{"formula": "FeCoPt₂", "sg": "Cmmm, No. 65", "xc": "GGA-PBE", "calculated band gap [eV]": 0.00}
{"formula": "ZrWSi₂", "sg": "Pmmm, No. 47", "case": "P = 6 GPa", "xc": "r2SCAN meta-GGA", "calculated band gap [eV]": 0.00}
{"formula": "thortveitite-type indium germanate", "sg": "C2/m, No. 12", "case": "under uniaxial strain of -1.2% in the [001] direction", "xc": "HSEsol", "calculated band gap [eV]": 3.72, "observed": "unstrained In2Ge2O7 (C2/m): band gap = 4.43 eV"}
{"formula": "InScAlN₃", "sg": "P2₁, No. 4", "xc": "HSE06 hybrid DFT", "calculated band gap [eV]": 3.62}
{"formula": "Sc₂GaN₃", "sg": "P-3m1, No. 164", "case": "in the unit cell of Sc₂AlN₃", "xc": "HSEsol", "calculated band gap [eV]": 1.83}
{"formula": "Sn₃CO₈", "sg": "C2, No. 5", "xc": "HSE03", "calculated band gap [eV]": 2.54}
{"formula": "MgZnGe₂O₆", "sg": "R3, No. 146", "case": "under uniaxial strain of +0.8% in the [0001] direction", "xc": "HSE06@PBE", "calculated band gap [eV]": 4.79}
{"formula": "CoPt3Si4", "sg": "Pm", "case": "+1.5% shear strain between [010] and [001]", "xc": "GGA-PBE", "calculated band gap [eV]": 0.00}
{"formula": "MgCdZn2O4", "sg": "P3m1", "case": "+1.5% biaxial strain in the (0001) plane, other dimensions held", "xc": "PBE+D3(BJ)", "calculated band gap [eV]": 0.53}
{"formula": "MoSe2", "case": "sheet, +2.4% uniaxial strain in its plane, at right angles to a shortest lattice vector", "xc": "DFT-LDA", "calculated band gap [eV]": 1.54}
{"formula": "LuYO₃", "sg": "P3m1, No. 156", "xc": "DFT-LDA", "calculated band gap [eV]": 4.13}
{"formula": "SnSiO4", "sg": "Pmn21", "case": "+1% biaxial strain in the (001) plane, other dimensions held", "xc": "HSE06@PBE", "calculated band gap [eV]": 3.29}